Relaxed structures from a DFT study of interstitial H in amorphous In-Sn-Zn oxide (In:Sn:Zn = 4:1:1)

They can include metastable forms and reference structures, such as a clean host or a free molecule. Learned potentials proposed many of the starting structures, and made any amorphous part.

A periodic cell (HIn40O90Sn10Zn10, charge +1), relaxed in r2SCAN:
151
Lattice="12.4676 0 0 0 12.4676 0 0 0 12.4676" pbc="T T T"
In 6.766 12.453 0.165
O 4.588 -0.001 0.707
Sn 4.213 2.089 0.729
O 2.143 1.731 0.864
In 10.395 3.707 0.925
O 1.12 7.354 0.851
O 12.198 12.458 1.003
O 3.682 4.118 1.102
O 6.893 10.609 1.141
O 9.714 9.194 1.197
Sn 10.775 10.888 1.197
O 6.792 4.453 1.333
O 2.373 11.063 1.345
H 11.426 1.23 1.353
In 1.062 9.44 1.532
O 12.155 4.849 1.561
O 9.007 6.691 1.562
In 6.305 8.598 1.562
In 1.611 3.806 1.789
O 10.978 1.963 1.894
O 7.593 0.713 1.965
In 1.187 0.477 2.409
In 4.902 5.231 2.376
Zn 9.394 1.137 2.498
Zn 1.879 6.737 2.508
O 3.751 6.9 2.514
O 4.737 2.136 2.636
O 4.799 9.453 2.642
In 4.123 11.409 2.64
Sn 7.997 5.366 2.717
O 12.046 10.305 2.726
O 9.697 4.277 2.864
O 6.416 6.647 2.931
O 11.505 7.365 2.937
Sn 9.643 8.15 2.929
O 9.751 11.664 2.872
In 7.624 11.133 3.024
O 7.741 8.981 3.244
O 1.424 2.458 3.295
O 1.66 8.531 3.37
In 6.554 1.767 3.493
O 1.365 5.259 3.648
In 11.607 5.379 3.6
O 2.836 0.225 3.72
O 5.806 12.041 3.818
O 7.285 3.943 4.146
In 3.689 8.389 4.092
O 4.146 4.356 4.185
O 8.933 6.644 4.216
O 8.552 1.568 4.28
In 3.408 2.194 4.303
O 0.226 0.332 4.508
In 11.236 11.268 4.482
In 12.432 8.408 4.575
O 10.285 9.218 4.649
In 7.04 7.618 4.82
O 3.451 10.415 4.846
O 11.465 3.689 4.868
Zn 0.394 2.307 5.05
In 9.289 3.48 5.056
O 7.623 11.014 5.32
O 5.364 2.026 5.375
Sn 2.562 5.121 5.352
In 5.445 10.662 5.51
In 1.925 11.678 5.54
O 11.834 6.596 5.552
O 3.086 7.02 5.555
O 5.349 8.572 5.597
In 5.79 4.11 5.741
O 0.345 10.159 5.683
O 2.176 3.099 5.787
In 8.241 0.437 6.01
O 6.399 6.065 6.056
O 10.117 11.866 6.235
In 9.954 7.108 6.29
O 9.622 5.016 6.494
In 9.026 9.994 6.519
O 8.145 8.086 6.578
O 2.932 0.607 6.788
O 9.343 2.107 6.78
In 11.724 4.638 6.841
O 4.073 4.802 6.855
O 1.312 5.208 7.039
In 4.671 6.927 7.077
In 4.98 0.984 7.21
O 12.066 2.611 7.339
O 5.224 11.367 7.411
O 7.087 3.871 7.546
O 10.558 8.916 7.498
In 10.992 0.86 7.609
Zn 7.659 5.822 7.645
O 0.244 12.198 7.584
O 7.072 0.873 7.685
In 12.392 10.098 7.827
In 2.709 3.517 7.957
O 2.216 10.619 8.199
O 3.163 7.59 8.409
Sn 8.205 2.398 8.477
O 4.57 2.551 8.531
O 8.166 10.309 8.519
In 2.01 0.219 8.666
O 5.96 6.313 8.724
O 9.167 6.544 8.721
In 1.352 6.438 8.816
O 0.464 8.426 8.92
Zn 9.018 8.471 8.869
Zn 5.696 4.229 9.021
O 11.85 5.103 8.988
O 9.578 0.769 9.246
O 1.575 2.248 9.18
Sn 3.281 9.357 9.216
In 6.196 11.034 9.231
Zn 12.126 3.074 9.274
O 9.712 3.416 9.416
O 2.709 4.928 9.495
O 5.23 9.175 9.621
O 11.431 10.808 9.725
O 6.981 2.679 10.043
Sn 10.06 5.309 10.084
O 4.483 12.227 10.119
In 9.262 11.197 10.184
Zn 5.156 1.659 10.28
In 5.697 7.114 10.618
In 11.74 8.755 10.623
O 9.513 9.04 10.671
O 1.684 0.011 10.83
O 11.914 1.736 10.841
O 1.022 6.893 10.845
O 7.336 11.871 10.753
Zn 9.947 1.932 10.887
O 5.64 4.79 10.98
O 2.725 9.591 11.13
In 1.534 2.199 11.308
O 3.652 2.554 11.284
O 8.436 5.44 11.324
In 12.143 12.061 11.299
In 3.508 4.792 11.401
O 10.885 6.925 11.419
O 11.198 4.386 11.57
O 4.007 6.803 11.763
In 3.261 11.509 11.82
Sn 7.206 3.788 11.851
Zn 2.438 7.798 11.862
O 10.061 11.916 12.046
O 1.459 4.287 12.133
Sn 0.048 5.832 12.21
In 8.937 7.615 12.156
O 6.851 7.867 12.178
O 6.059 2.061 12.345
O 8.893 2.715 12.321
O 12.233 9.955 12.342

A periodic cell (HIn40O90Sn10Zn10, charge +1), relaxed in HSE06:
151
Lattice="12.4676 0 0 0 12.4676 0 0 0 12.4676" pbc="T T T"
In 6.75 12.443 0.17
O 4.58 0.002 0.709
Sn 4.224 2.091 0.725
O 2.163 1.725 0.846
O 1.115 7.366 0.849
In 10.398 3.719 0.929
O 12.199 12.462 1.016
O 3.683 4.113 1.104
O 9.724 9.2 1.216
O 6.885 10.616 1.162
Sn 10.786 10.886 1.207
O 6.798 4.467 1.331
O 2.374 11.058 1.343
H 11.417 1.242 1.366
In 1.062 9.444 1.545
O 12.173 4.853 1.555
O 8.978 6.716 1.57
In 6.318 8.611 1.566
In 1.617 3.799 1.766
O 10.953 1.97 1.884
O 7.579 0.703 1.97
In 1.218 0.466 2.382
In 4.896 5.232 2.378
Zn 9.381 1.13 2.504
Zn 1.861 6.743 2.517
O 3.734 6.878 2.534
O 4.751 2.141 2.627
O 4.761 9.429 2.591
In 4.136 11.393 2.633
Sn 7.992 5.375 2.718
O 12.05 10.31 2.729
O 9.701 4.308 2.852
O 6.41 6.639 2.938
Sn 9.636 8.153 2.933
O 9.756 11.663 2.873
O 11.486 7.356 2.954
In 7.636 11.129 3.029
O 7.734 8.983 3.247
O 1.441 2.448 3.26
O 1.647 8.534 3.385
In 6.543 1.74 3.501
In 11.62 5.38 3.602
O 2.856 0.227 3.699
O 1.367 5.247 3.654
O 5.811 12.014 3.819
In 3.69 8.382 4.082
O 7.303 3.96 4.159
O 4.151 4.351 4.184
O 8.918 6.658 4.212
O 8.533 1.579 4.285
In 3.415 2.203 4.278
O 0.251 0.315 4.49
In 11.245 11.271 4.484
In 12.415 8.418 4.577
O 10.288 9.231 4.634
In 7.035 7.611 4.822
O 3.469 10.412 4.83
O 11.466 3.689 4.86
Zn 0.404 2.309 4.997
In 9.289 3.49 5.056
Sn 2.567 5.11 5.346
O 7.628 11.024 5.329
O 5.352 2.032 5.369
O 3.108 6.998 5.541
In 5.452 10.655 5.519
In 1.94 11.667 5.494
O 11.831 6.613 5.553
O 5.35 8.575 5.575
In 5.797 4.117 5.737
O 0.352 10.162 5.694
O 2.184 3.092 5.768
In 8.244 0.445 6.01
O 6.379 6.077 6.069
O 10.112 11.88 6.218
In 9.952 7.104 6.277
O 9.654 5.021 6.473
In 9.026 10.003 6.519
O 8.16 8.091 6.56
O 2.92 0.556 6.791
O 9.333 2.119 6.776
In 11.729 4.627 6.841
O 4.072 4.789 6.844
O 1.313 5.202 7.034
In 4.648 6.914 7.08
In 4.969 0.981 7.197
O 12.041 2.611 7.363
O 5.261 11.382 7.41
O 10.556 8.928 7.478
In 10.966 0.869 7.614
O 7.085 3.893 7.552
O 0.186 12.181 7.628
O 7.067 0.916 7.652
Zn 7.63 5.854 7.67
In 12.39 10.083 7.845
In 2.717 3.519 7.954
O 2.199 10.611 8.251
O 3.136 7.614 8.387
Sn 8.197 2.416 8.468
O 4.564 2.534 8.519
O 8.179 10.319 8.525
In 1.954 0.214 8.644
O 5.929 6.326 8.739
O 9.167 6.543 8.725
In 1.349 6.434 8.821
Zn 9.048 8.478 8.865
Zn 5.699 4.221 9.029
O 11.841 5.102 8.987
O 0.42 8.41 8.951
O 9.564 0.783 9.245
O 1.592 2.244 9.172
Sn 3.285 9.355 9.231
In 6.201 11.021 9.246
Zn 12.14 3.081 9.28
O 9.689 3.434 9.416
O 2.719 4.925 9.482
O 5.225 9.174 9.608
O 11.421 10.802 9.758
O 6.984 2.686 10.041
Sn 10.061 5.314 10.084
In 9.265 11.197 10.199
O 4.527 12.206 10.162
Zn 5.158 1.652 10.278
In 5.699 7.106 10.636
In 11.719 8.772 10.65
O 9.505 9.027 10.681
O 1.683 0.006 10.824
O 11.929 1.739 10.846
O 1.053 6.849 10.85
O 7.344 11.838 10.775
Zn 9.953 1.965 10.87
O 5.645 4.783 10.987
O 2.759 9.584 11.141
In 1.554 2.184 11.297
O 3.661 2.559 11.288
O 8.441 5.451 11.319
In 12.142 12.067 11.313
In 3.505 4.784 11.389
O 10.901 6.93 11.428
O 11.189 4.403 11.579
O 4.006 6.782 11.746
In 3.261 11.511 11.816
Sn 7.208 3.791 11.853
Zn 2.444 7.789 11.867
O 1.46 4.271 12.125
O 10.079 11.896 12.057
Sn 0.056 5.827 12.206
In 8.935 7.605 12.158
O 6.85 7.874 12.183
O 6.065 2.059 12.348
O 8.899 2.747 12.316
O 12.24 9.957 12.359

A periodic cell (HIn40O90Sn10Zn10, charge +1), relaxed in r2SCAN:
151
Lattice="12.4676 0 0 0 12.4676 0 0 0 12.4676" pbc="T T T"
In 6.729 12.449 0.202
O 4.529 0.041 0.741
Sn 4.164 2.069 0.763
O 1.18 7.349 0.834
O 2.048 1.831 0.936
H 3.929 6.867 0.922
In 10.548 3.515 1.031
O 0.061 12.028 1.037
O 3.712 4.11 1.103
O 2.789 10.53 1.144
O 9.635 9.227 1.209
O 6.691 10.605 1.21
Sn 10.826 10.83 1.214
O 6.85 4.41 1.398
In 1.076 9.488 1.5
O 12.206 4.842 1.604
O 8.935 6.736 1.593
In 6.233 8.558 1.665
In 1.669 3.884 1.816
O 3.921 6.827 1.925
O 7.664 0.672 1.979
O 11.193 1.849 2.051
In 5.016 5.061 2.42
In 0.712 0.882 2.487
Zn 9.521 1.093 2.473
Zn 2.044 6.81 2.47
In 4.059 11.383 2.638
O 4.762 2.201 2.663
Sn 8.038 5.373 2.768
O 12.017 10.124 2.814
O 9.74 4.294 2.899
O 11.468 7.359 2.9
Sn 9.613 8.171 2.938
O 4.862 9.414 2.942
O 9.777 11.608 2.881
O 6.383 6.595 3.023
In 7.602 11.131 3.022
O 7.712 8.987 3.281
O 1.421 2.642 3.431
O 1.753 8.522 3.37
In 6.588 1.75 3.49
O 2.636 0.228 3.569
O 1.478 5.381 3.627
In 11.673 5.407 3.613
O 5.76 12.075 3.806
O 7.295 3.933 4.176
O 4.162 4.366 4.202
O 8.911 6.674 4.242
O 8.594 1.573 4.271
In 3.391 2.124 4.304
In 3.621 8.582 4.357
In 12.421 8.457 4.472
In 11.197 11.261 4.51
O 0.098 0.434 4.598
O 10.236 9.192 4.689
O 11.5 3.775 4.923
In 7.002 7.643 4.871
O 3.434 10.569 4.969
In 9.334 3.494 5.052
Zn 0.395 2.379 5.272
O 7.612 11.058 5.322
O 5.359 2.01 5.396
Sn 2.585 5.097 5.371
O 11.868 6.653 5.529
O 3.226 6.961 5.5
In 5.468 10.739 5.542
In 1.835 11.792 5.519
O 0.332 10.183 5.649
O 2.241 3.096 5.849
In 5.814 4.091 5.776
O 5.358 8.639 5.758
In 8.246 0.482 6.011
O 6.435 6.052 6.098
In 9.974 7.184 6.217
O 10.092 11.874 6.26
O 9.609 5.077 6.498
O 8.139 8.094 6.623
In 8.985 10.022 6.556
O 2.922 0.652 6.801
O 9.352 2.135 6.801
In 11.703 4.709 6.891
O 4.098 4.798 6.878
O 1.32 5.233 7.034
In 4.737 6.893 7.137
In 4.977 0.994 7.256
O 12.075 2.624 7.313
O 10.535 8.947 7.499
O 5.203 11.367 7.482
In 10.981 0.871 7.617
O 7.107 3.853 7.589
O 0.229 12.209 7.553
O 7.083 0.866 7.712
Zn 7.749 5.784 7.65
In 12.392 10.091 7.804
In 2.747 3.532 8.002
O 2.199 10.649 8.124
O 3.177 7.637 8.334
Sn 8.229 2.384 8.523
O 4.595 2.556 8.591
O 8.196 10.33 8.555
In 1.96 0.242 8.661
O 5.995 6.281 8.789
In 1.372 6.466 8.802
O 9.18 6.518 8.803
O 0.393 8.364 8.821
Zn 9.016 8.444 8.866
O 11.856 5.078 9.026
Zn 5.755 4.231 9.09
Sn 3.4 9.438 9.052
O 1.567 2.281 9.202
O 9.59 0.759 9.265
Zn 12.119 3.067 9.289
In 6.277 11.058 9.272
O 9.748 3.385 9.465
O 2.753 4.99 9.493
O 5.3 9.173 9.601
O 11.482 10.783 9.737
O 7.007 2.684 10.094
Sn 10.065 5.279 10.164
In 9.331 11.182 10.228
O 4.606 12.209 10.188
Zn 5.173 1.667 10.341
In 11.732 8.675 10.573
In 5.697 7.108 10.663
O 9.505 9.019 10.675
O 1.757 0.012 10.828
O 0.927 6.922 10.818
O 7.416 11.848 10.834
O 11.941 1.677 10.852
O 2.697 9.601 10.904
Zn 9.982 1.877 10.951
O 5.641 4.787 11.067
In 1.512 2.199 11.348
O 3.628 2.532 11.314
In 12.237 11.984 11.347
In 3.51 4.779 11.408
O 8.412 5.414 11.364
O 10.843 6.889 11.466
O 11.214 4.351 11.648
Zn 2.353 7.893 11.714
O 3.936 6.841 11.769
In 3.339 11.421 11.772
Sn 7.246 3.76 11.913
O 1.485 4.341 12.13
O 10.168 11.92 12.08
In 8.901 7.624 12.177
Sn 0.043 5.841 12.251
O 6.798 7.857 12.258
O 12.195 9.792 12.322
O 6.046 2.062 12.392
O 8.945 2.674 12.393

A periodic cell (HIn40O90Sn10Zn10, charge +1), relaxed in HSE06:
151
Lattice="12.4676 0 0 0 12.4676 0 0 0 12.4676" pbc="T T T"
In 6.732 12.442 0.207
O 4.536 0.034 0.738
Sn 4.176 2.058 0.76
O 1.16 7.35 0.835
O 2.06 1.82 0.924
In 10.548 3.527 1.039
H 3.91 6.843 0.967
O 0.025 12.061 1.034
O 3.717 4.084 1.107
O 9.658 9.226 1.226
O 2.742 10.585 1.154
O 6.738 10.611 1.216
Sn 10.834 10.83 1.221
O 6.85 4.418 1.396
In 1.078 9.482 1.51
O 12.224 4.845 1.602
O 8.911 6.761 1.597
In 6.279 8.582 1.653
In 1.675 3.866 1.797
O 7.658 0.669 1.988
O 3.868 6.765 1.956
O 11.185 1.873 2.062
In 5.015 5.051 2.42
In 0.71 0.884 2.479
Zn 9.52 1.095 2.489
Zn 1.995 6.799 2.485
In 4.056 11.377 2.634
O 4.769 2.185 2.658
Sn 8.032 5.383 2.762
O 12.032 10.139 2.813
O 9.738 4.322 2.889
O 11.459 7.354 2.92
Sn 9.614 8.173 2.94
O 4.82 9.385 2.851
O 9.789 11.611 2.887
O 6.38 6.593 3.014
In 7.62 11.135 3.029
O 7.714 8.992 3.284
O 1.431 2.634 3.409
O 1.745 8.518 3.381
In 6.576 1.724 3.496
O 2.652 0.236 3.572
O 1.47 5.36 3.647
In 11.683 5.407 3.614
O 5.764 12.043 3.802
O 7.309 3.96 4.187
O 4.166 4.36 4.2
O 8.901 6.685 4.23
O 8.567 1.593 4.28
In 3.392 2.139 4.287
In 3.641 8.57 4.32
In 12.417 8.469 4.476
In 11.206 11.26 4.517
O 0.115 0.421 4.586
O 10.246 9.197 4.676
O 11.492 3.783 4.921
In 7.003 7.634 4.864
O 3.455 10.553 4.936
In 9.328 3.515 5.054
Zn 0.397 2.385 5.258
O 7.621 11.072 5.33
O 5.348 2.023 5.386
Sn 2.59 5.095 5.371
O 11.869 6.672 5.529
O 3.256 6.95 5.469
In 5.477 10.735 5.547
In 1.86 11.779 5.475
O 5.366 8.645 5.718
O 0.342 10.192 5.658
O 2.248 3.098 5.842
In 5.819 4.104 5.769
In 8.258 0.494 6.011
O 6.418 6.068 6.107
In 9.977 7.197 6.186
O 10.09 11.882 6.252
O 9.631 5.1 6.483
O 8.156 8.101 6.597
In 8.978 10.033 6.569
O 2.914 0.61 6.797
O 9.355 2.152 6.796
In 11.702 4.708 6.889
O 4.095 4.796 6.868
O 1.318 5.238 7.029
In 4.72 6.891 7.133
In 4.974 1.003 7.236
O 12.065 2.624 7.314
O 10.536 8.959 7.484
O 5.254 11.402 7.466
In 10.965 0.879 7.622
O 7.109 3.876 7.588
O 0.188 12.197 7.604
O 7.086 0.921 7.672
Zn 7.735 5.811 7.662
In 12.388 10.087 7.823
In 2.757 3.536 8.001
O 2.198 10.64 8.166
O 3.15 7.638 8.31
Sn 8.225 2.402 8.51
In 1.935 0.234 8.644
O 4.591 2.544 8.578
O 8.194 10.329 8.566
O 5.965 6.295 8.798
In 1.361 6.458 8.807
O 9.169 6.514 8.827
O 0.383 8.37 8.859
Zn 9.055 8.446 8.869
O 11.848 5.075 9.022
Zn 5.762 4.229 9.092
Sn 3.363 9.407 9.087
O 1.589 2.273 9.194
O 9.58 0.772 9.259
Zn 12.15 3.073 9.279
In 6.258 11.032 9.286
O 9.729 3.403 9.46
O 2.75 4.981 9.493
O 5.268 9.168 9.579
O 11.467 10.776 9.765
O 7.013 2.69 10.088
Sn 10.065 5.28 10.169
In 9.32 11.179 10.24
O 4.615 12.191 10.214
Zn 5.173 1.656 10.335
In 11.729 8.69 10.605
In 5.695 7.09 10.68
O 9.511 9.01 10.687
O 1.743 0.001 10.819
O 11.955 1.688 10.848
O 0.944 6.89 10.822
O 7.404 11.819 10.841
Zn 9.988 1.916 10.928
O 2.721 9.579 10.944
O 5.646 4.776 11.071
In 1.529 2.178 11.34
O 3.635 2.524 11.32
In 3.512 4.763 11.405
O 8.42 5.408 11.372
In 12.219 11.998 11.351
O 10.858 6.887 11.467
O 11.208 4.363 11.659
Zn 2.361 7.859 11.734
O 3.948 6.813 11.781
In 3.323 11.427 11.776
Sn 7.25 3.756 11.914
O 1.489 4.327 12.129
O 10.165 11.894 12.086
Sn 0.05 5.83 12.247
In 8.911 7.614 12.176
O 6.809 7.867 12.245
O 12.205 9.799 12.342
O 6.053 2.055 12.392
O 8.953 2.697 12.39

A periodic cell (HIn40O90Sn10Zn10, charge -1), relaxed in r2SCAN:
151
Lattice="12.4676 0 0 0 12.4676 0 0 0 12.4676" pbc="T T T"
In 6.736 12.451 0.176
O 4.528 0.047 0.7
Sn 4.179 2.099 0.738
O 1.147 7.333 0.839
O 2.063 1.853 0.91
In 10.544 3.52 1.003
O 0.049 12.049 1.004
O 3.722 4.172 1.098
O 9.648 9.201 1.21
O 2.808 10.532 1.169
O 6.772 10.614 1.169
Sn 10.809 10.826 1.191
O 6.82 4.445 1.364
In 1.071 9.504 1.51
O 12.18 4.848 1.583
O 9.037 6.681 1.569
In 6.209 8.576 1.687
In 1.669 3.913 1.797
O 7.663 0.705 1.946
O 11.185 1.849 2.019
In 4.934 5.276 2.384
O 3.878 7.053 2.418
In 0.706 0.887 2.458
Zn 9.514 1.096 2.451
Zn 1.992 6.814 2.478
O 4.74 2.142 2.635
In 4.064 11.436 2.645
Sn 8.043 5.361 2.729
O 11.993 10.156 2.785
O 9.73 4.253 2.881
O 11.497 7.357 2.926
Sn 9.636 8.146 2.946
O 9.762 11.618 2.858
O 6.449 6.61 3.017
O 5.034 9.578 3.026
In 7.6 11.128 3.015
O 7.756 8.976 3.274
O 1.411 2.644 3.386
O 1.685 8.561 3.375
In 6.59 1.774 3.462
O 2.627 0.244 3.567
O 1.412 5.367 3.63
In 11.629 5.399 3.611
O 5.796 12.13 3.81
O 7.302 3.904 4.144
O 4.14 4.37 4.149
In 3.682 8.443 4.149
O 8.947 6.641 4.241
O 8.593 1.537 4.266
In 3.384 2.151 4.269
In 12.412 8.44 4.531
In 11.187 11.253 4.49
O 0.098 0.423 4.57
O 10.258 9.207 4.69
O 11.498 3.729 4.883
In 7.066 7.633 4.867
O 3.422 10.49 4.87
In 9.325 3.457 5.03
Zn 0.397 2.344 5.235
Sn 2.572 5.109 5.338
O 7.636 10.992 5.306
O 5.34 2.039 5.359
O 3.13 6.996 5.516
In 5.453 10.661 5.453
In 1.877 11.744 5.488
O 11.835 6.636 5.571
O 0.328 10.204 5.648
In 5.804 4.101 5.726
O 5.357 8.568 5.691
O 2.216 3.088 5.808
In 8.233 0.425 5.997
O 6.433 6.042 6.053
O 10.1 11.849 6.268
In 9.983 7.118 6.415
O 9.627 4.998 6.476
In 9.03 9.982 6.595
O 8.146 8.076 6.654
O 2.924 0.646 6.762
O 9.363 2.095 6.778
In 11.71 4.659 6.847
O 4.073 4.779 6.824
O 1.307 5.195 7.015
In 4.692 6.902 7.069
In 4.991 0.993 7.194
O 12.079 2.61 7.309
O 5.279 11.405 7.355
O 10.608 8.932 7.535
In 10.972 0.863 7.618
O 7.105 3.85 7.554
O 0.232 12.242 7.573
O 7.087 0.905 7.667
Zn 7.651 5.798 7.681
In 12.38 10.138 7.794
In 2.736 3.499 7.951
O 2.212 10.669 8.057
O 3.113 7.494 8.317
Sn 8.227 2.396 8.483
O 4.588 2.54 8.55
O 8.139 10.34 8.533
In 2.01 0.226 8.652
O 5.883 6.198 8.702
O 9.255 6.506 8.67
In 1.34 6.378 8.819
O 0.649 8.518 8.902
O 11.869 5.087 8.995
Zn 8.643 8.384 9.024
Zn 5.709 4.216 9.051
Sn 3.014 9.257 9.124
O 1.571 2.25 9.176
In 6.13 10.982 9.232
O 9.576 0.758 9.267
Zn 12.127 3.058 9.272
O 9.764 3.39 9.423
O 2.675 4.88 9.502
O 4.99 9.228 9.557
O 11.473 10.818 9.725
H 7.309 8.015 9.947
O 7.025 2.661 10.071
Sn 10.069 5.293 10.12
O 4.532 12.252 10.128
In 9.279 11.177 10.203
Zn 5.182 1.67 10.311
In 5.749 7.233 10.565
In 11.738 8.713 10.555
O 9.564 9.052 10.682
O 1.746 0.02 10.828
O 0.929 6.926 10.815
O 7.325 11.786 10.785
O 11.939 1.705 10.85
Zn 9.969 1.896 10.921
O 5.655 4.762 11.018
O 2.515 9.599 11.014
In 1.535 2.223 11.32
O 3.645 2.562 11.297
O 8.416 5.422 11.296
In 12.215 12.013 11.329
In 3.545 4.826 11.385
O 10.833 6.896 11.41
O 11.21 4.355 11.612
O 3.979 6.864 11.584
Zn 2.402 7.828 11.83
In 3.327 11.412 11.756
Sn 7.234 3.784 11.885
O 1.49 4.36 12.124
O 10.134 11.924 12.063
Sn 0.024 5.846 12.231
In 8.866 7.645 12.169
O 12.182 9.798 12.33
O 6.055 2.065 12.367
O 8.94 2.697 12.364
O 6.773 7.767 12.391

A periodic cell (HIn40O90Sn10Zn10, charge -1), relaxed in HSE06:
151
Lattice="12.4676 0 0 0 12.4676 0 0 0 12.4676" pbc="T T T"
In 6.735 12.456 0.185
O 4.528 0.052 0.703
Sn 4.186 2.103 0.738
O 1.157 7.334 0.833
O 2.076 1.848 0.898
In 10.545 3.538 1.01
O 0.022 12.08 0.996
O 3.72 4.164 1.103
O 9.671 9.2 1.232
O 2.758 10.574 1.166
O 6.8 10.633 1.182
Sn 10.825 10.821 1.199
O 6.826 4.458 1.358
In 1.073 9.478 1.523
O 12.199 4.857 1.579
O 9.025 6.696 1.578
In 6.252 8.607 1.685
In 1.669 3.899 1.78
O 7.654 0.711 1.957
O 11.179 1.875 2.024
In 0.702 0.889 2.446
In 4.926 5.271 2.392
Zn 9.514 1.099 2.46
Zn 1.954 6.804 2.497
O 3.837 7.002 2.462
O 4.746 2.141 2.631
In 4.059 11.427 2.634
Sn 8.036 5.371 2.727
O 12.014 10.18 2.78
O 9.726 4.278 2.878
O 4.974 9.549 2.947
O 9.77 11.623 2.856
O 6.441 6.606 3.012
O 11.483 7.353 2.95
Sn 9.628 8.146 2.956
In 7.614 11.14 3.023
O 7.749 8.988 3.283
O 1.421 2.634 3.364
O 1.668 8.553 3.395
In 6.58 1.762 3.467
O 2.643 0.246 3.564
O 1.401 5.343 3.65
In 11.633 5.399 3.616
O 5.79 12.1 3.806
O 7.304 3.915 4.149
In 3.68 8.425 4.137
O 4.138 4.358 4.153
O 8.924 6.65 4.231
O 8.569 1.554 4.276
In 3.383 2.161 4.25
In 12.394 8.445 4.544
In 11.19 11.252 4.491
O 0.11 0.41 4.55
O 10.259 9.226 4.661
O 11.492 3.735 4.883
In 7.057 7.619 4.865
O 3.43 10.476 4.861
In 9.317 3.474 5.032
Zn 0.397 2.348 5.216
Sn 2.572 5.099 5.337
O 7.62 11.014 5.32
O 5.326 2.037 5.357
In 1.881 11.729 5.434
O 3.145 6.976 5.514
In 5.445 10.659 5.464
O 11.82 6.653 5.581
In 5.802 4.102 5.721
O 5.355 8.572 5.662
O 0.33 10.207 5.658
O 2.22 3.081 5.803
In 8.225 0.442 5.998
O 6.406 6.047 6.059
O 10.08 11.868 6.24
In 9.982 7.123 6.444
O 9.647 5.007 6.46
O 8.146 8.08 6.632
In 9.008 9.994 6.579
O 2.895 0.585 6.766
O 9.343 2.107 6.78
In 11.713 4.655 6.85
O 4.069 4.769 6.816
O 1.307 5.198 7.015
In 4.668 6.89 7.072
In 4.962 0.989 7.18
O 12.06 2.598 7.308
O 5.274 11.411 7.364
O 10.567 8.966 7.494
In 10.943 0.863 7.609
O 7.101 3.854 7.551
O 0.171 12.209 7.607
O 7.07 0.919 7.654
Zn 7.626 5.814 7.691
In 12.373 10.1 7.815
In 2.734 3.519 7.956
O 2.166 10.636 8.153
O 3.099 7.586 8.3
Sn 8.214 2.4 8.481
O 4.569 2.522 8.538
O 8.164 10.357 8.543
In 1.935 0.221 8.627
O 5.854 6.189 8.701
O 9.26 6.501 8.665
In 1.342 6.423 8.811
O 0.441 8.405 8.879
Zn 5.709 4.199 9.048
O 11.858 5.068 8.995
Zn 8.662 8.397 9.024
Sn 3.22 9.337 9.116
O 1.585 2.252 9.17
In 6.195 11.037 9.231
O 9.569 0.772 9.259
Zn 12.146 3.061 9.263
O 9.731 3.404 9.424
O 2.691 4.915 9.482
O 5.144 9.235 9.507
O 11.468 10.812 9.757
H 7.356 7.913 9.98
O 7.015 2.667 10.066
Sn 10.073 5.293 10.119
In 9.299 11.178 10.222
O 4.576 12.222 10.173
Zn 5.171 1.662 10.309
In 5.807 7.148 10.603
In 11.712 8.713 10.58
O 9.555 9.048 10.702
O 1.74 0.017 10.815
O 11.954 1.71 10.843
O 0.97 6.892 10.825
O 7.362 11.809 10.805
Zn 9.979 1.936 10.901
O 5.664 4.759 11.025
O 2.642 9.582 10.986
In 1.548 2.208 11.314
O 3.65 2.568 11.303
O 8.421 5.415 11.291
In 12.209 12.021 11.336
In 3.539 4.825 11.373
O 10.847 6.888 11.416
O 11.206 4.367 11.624
O 4.009 6.845 11.576
Zn 2.426 7.82 11.805
In 3.313 11.428 11.766
Sn 7.241 3.781 11.888
O 1.494 4.342 12.117
O 10.147 11.9 12.076
Sn 0.041 5.838 12.221
In 8.881 7.642 12.179
O 12.2 9.796 12.343
O 6.057 2.068 12.373
O 8.948 2.72 12.363
O 6.799 7.778 12.406
